Simulation summary

| Formula | Symmetry | Method | Remark | Result |
|---|---|---|---|---|
| Fe4Ir3Ni | C2/m | GGA-PBEsol | not the ground state | average DOS within approximately ±0.4 eV of the Fermi level 1.249 states/eV per atom; spin polarisation near the Fermi level 11.53 %; largest single-site spin moment (m_max) 2.154 μB |
| Zr6IrTe2 | P-62m | LDA | - | average DOS within approximately ±0.4 eV of the Fermi level 0.741 states/eV per atom |